* K3Zn2CoF9 (space group P-3m1): DFT-HSE06 magnitude of the largest Co magnetic moment within atomic spheres 2.65 μ_B
* KHIF (space group Cm): r2SCAN shifted to the HSE06 gap with spin–orbit coupling zero-frequency electronic refractive index 1.70, optical dielectric constant 2.90, real part of the complex refractive index at 589 nm 1.74, long-wavelength birefringence 0.106, birefringence at 589 nm 0.114, νd 30
* PbAlSbO6 (space group P-31c): r2SCAN with spin–orbit coupling valence-band spin splitting 0.00 meV, VB spin-splitting coefficient α 0.00 eV Å, magnitude of the conduction-band spin splitting 0.00 meV, SOC-induced spin-splitting parameter α (conduction band) 0.00 eV Å
* BaCeO2Cl (space group P4mm): DFT-HSE06 calculated minimum direct band gap 2.43 eV
* magnesium telluride (space group R-3m): r2SCAN+rVV10 electron effective mass for density of states calculations 3.0 m_0, effective density of states in the conduction band at 300 K 1.3e+20 cm^-3, energy distance from the lowest conduction band to the next 0.32 eV, effective mass of a hole (m*h) 0.76 m_0, density-of-states mass md* for holes 3.8 m_0, effective valence band density of states (300 K) 1.8e+20 cm^-3
* Ti4Ir2N (space group Fd-3m): DFT-r2SCAN volume 14 Å³ per atom
* La5Cu2Ag5 (space group C2/m): DFT-r2SCAN lanthanum 5d occupation number per atom 2.3, La 5d-band center vs. EF (occupied states) -1.83 eV, lanthanum 4f occupation number per atom 0.1, La 4f-band center vs. EF (occupied states) -1.78 eV, copper 3d occupation number per atom 9.7, Cu 3d-band center vs. EF (occupied states) -3.10 eV
* Sr2NiSb2 (space group C2/m): r2SCAN+rVV10 ε2 at 0.5 eV excluding the intraband (Drude) term 12, ε2 at 0.75 eV excluding the intraband (Drude) term 7.3, ε2 at 1 eV excluding the intraband (Drude) term 5.0, ε2 at 1.25 eV excluding the intraband (Drude) term 12, ε2 at 1.5 eV excluding the intraband (Drude) term 14, ε2 at 2 eV excluding the intraband (Drude) term 12
* ScCu4Si2 (space group R-3m): DFT-r2SCAN volume 14 Å³ per atom
* Mg2NiGa (space group P6_3/mmc): DFT-r2SCAN reflectance trough wavelength 480 nm, reflectance at the local minimum of the reflection spectrum 46 %
* Ba2GaBiP (space group P2_1/m): r2SCAN+rVV10 reflectance (λ = 450 nm) 36 %, reflectance (λ = 550 nm) 30 %, reflectance (λ = 633 nm) 29 %, reflectance (λ = 650 nm) 30 %
* C22H36CoN6O12 (space group P-1): r2SCAN+rVV10 formation energy -0.5 eV/atom
* GdVO4 (space group I41/a), 155Gd Mössbauer spectrum: DFT-r2SCAN Gd isomer shift relative to the SmPd3 source 0.57 mm/s, Mössbauer quadrupole coupling of gadolinium -3.45 mm/s, main component Vzz of the EFG tensor at Gd -7.85 ×10²¹ V/m², EFG asymmetry (Gd) 0.00
* Sr8Sb4OF2 (space group I4/mmm): DFT-HSE06 calculated minimum direct band gap 1.54 eV, calculated SOC-corrected band gap 1.35 eV, calculated Eg^dir (with SOC) 1.35 eV
* protactinium dicarbide (space group I4/mmm): DFT-r2SCAN abs. cross section per particle volume (small sphere in water, 400–700 nm) 21 μm²/μm³, abs. cross section per particle volume (small sphere in water, 700–1350 nm) 11 μm²/μm³
* C2H4LiNaO5 (space group P-1): r2SCAN+rVV10 conduction-band effective mass 3.60 m_0
* Ti6Sn2N (space group Fm-3m): DFT-r2SCAN abs. cross section per particle volume (small sphere in water, 400–700 nm) 17 μm²/μm³, abs. cross section per particle volume (small sphere in water, 700–1350 nm) 4.9 μm²/μm³
* Mn2Rh5AlB2 (space group P4/mbm): DFT-r2SCAN largest on-site spin moment (sphere-integrated) 4.07 μ_B, energy difference E_non-AM − EAM between the most stable non-altermagnetic and altermagnetic orders -44 meV per magnetic atom
* C14H15ClO2S (space group P-1): r2SCAN+rVV10 mh* (4° from b*) 9.7 m_0, effective hole mass along a direction tilted 6° from the normal to the b–c plane 27 m_0, hole effective mass at 3° from the c axis 34 m_0
* La5Ir3Ga2 (space group I2_13): DFT-r2SCAN avg. Bader vol. (La) 23.5 Å³, avg. Bader vol. (Ir) 29.7 Å³, avg. Bader vol. (Ga) 20.8 Å³
* BaCeAlS4 (space group P2_1/m): r2SCAN+rVV10 main component Vzz of the EFG tensor at Ba -6.29 ×10²¹ V/m², EFG asymmetry (Ba) 0.34, absolute value of the nuclear quadrupole coupling constant of barium 35.9 MHz, position of the highest-frequency peak in the barium NQR spectrum 18.3 MHz, main component Vzz of the EFG tensor at Al -0.61 ×10²¹ V/m², EFG asymmetry (Al) 0.60
* TiPt9Zn2 (space group P4/mmm): DFT-r2SCAN nearest-neighbour Pt–Zn distance 2.72 Å, first-neighbor distance r(Pt–Pt) 2.74 Å, nearest-neighbour Ti–Pt distance 2.74 Å
* Mg2NiRh2PdZn2 (space group P-4m2): DFT-r2SCAN ε2 at 3 eV excluding the intraband (Drude) term 9.8, ε2 at 5 eV excluding the intraband (Drude) term 6.2
* Mg3Rh3Ga2 (space group Immm): DFT-r2SCAN formation energy -0.5 eV/atom
* Sr2PdAu3Al4 (space group P-4m2): DFT-r2SCAN palladium 4d occupation number per atom 9.4, Pd 4d-band center vs. EF (occupied states) -3.40 eV, gold 5d occupation number per atom 9.6, Au 5d-band center vs. EF (occupied states) -5.43 eV, aluminum 3p occupation number per atom 2.4, Al 3p-band center vs. EF (occupied states) -2.93 eV
* TlZr2TaO8 (space group Cmmm): DFT-r2SCAN nearest-neighbour Ta–O distance 1.98 Å, nearest-neighbour Zr–O distance 2.09 Å, nearest-neighbour Tl–O distance 2.14 Å
* CaZn2IrO6 (space group C2/c): r2SCAN shifted to the HSE06 gap n (E ∥ b, λ = 589 nm) 3.48, n(589 nm) at 27° from the a axis 3.57, principal refractive index at 589 nm (axis inclined 21° to c) 3.86
* La3CoAl2O9 (space group P-3m1): r2SCAN+U volume 11 Å³ per atom
* Na3Sr(O2)4 (space group Fmmm): DFT-r2SCAN formation energy -1.1 eV/atom
* ZrCu4ZnAl2 (space group R-3m): DFT-r2SCAN formation energy -0.3 eV/atom
* TaCrNi14 (space group P4/mmm): DFT-r2SCAN first-neighbor distance r(Ni–Ni) 2.45 Å, nearest-neighbour Cr–Ni distance 2.50 Å, nearest-neighbour Ta–Ni distance 2.50 Å
* K2TlWBr8 (space group P-1): DFT-HSE06 calculated band gap 0.7 eV